HfTiN (space group C2/m) | SevenNet-l3i5 (machine-learned potential) | softest optical mode frequency at q = 0 (negative if unstable): 89.58 cm-1
SrNiCu₂Ga₄ (space group R-3m) | PBEsol | softest optical mode frequency at q = 0 (negative if unstable): 66.01 cm-1
ScZr₂Zn₅ (space group I4/mmm) | PBEsol | softest optical mode frequency at q = 0 (negative if unstable): 89.08 cm-1
Fe₅Al₂ (space group R-3m) | MEAM (force field) | softest optical mode frequency at q = 0 (negative if unstable): 137.6 cm-1
Pt₅Ag₆ (space group C2/m) | PBEsol | softest optical mode frequency at q = 0 (negative if unstable): 51.07 cm-1
BaPb₄Se₅ (space group Immm) | PET-OMat-S (machine-learned potential) | softest optical mode frequency at q = 0 (negative if unstable): -27.12 cm-1
NiAgBi₂ (space group P-3m1) | PBEsol | softest optical mode frequency at q = 0 (negative if unstable): 79.51 cm-1
MgLaNiAl (space group Cmc2₁) | PBEsol | softest optical mode frequency at q = 0 (negative if unstable): 87.09 cm-1
Sc₅SiS₄ (space group I4/m) | PBEsol | softest optical mode frequency at q = 0 (negative if unstable): 138.3 cm-1
Ti3InS6 (space group R-3) | PBEsol | softest optical mode frequency at q = 0 (negative if unstable): 56.66 cm-1
La₃IrNi₂Zn₃ (space group P-62m) | SevenNet-0 (machine-learned potential) | softest optical mode frequency at q = 0 (negative if unstable): 60.06 cm-1
PtAuAg₂ (space group P-6m2) | MACE-MPA-0 (machine-learned potential) | softest optical mode frequency at q = 0 (negative if unstable): 34.16 cm-1